Formula, Space group, Method, Remark, Cu₂HgSnS₂Se₂–Ag₂HgSnS₂Se₂ mixing energy (P1 endmembers as reference) [meV/atom]
Cu3AgHg2Sn2S4Se4, P1, HSE06, doubtful: it includes the strain energy of another functional's geometry, 8.996
CuAg3Hg2Sn2S4Se4, P1, r²SCAN, -, 6.702
CuAgHgSnS2Se2, P1, LC-ωPBE, doubtful: it includes the strain energy of another functional's geometry, 8.548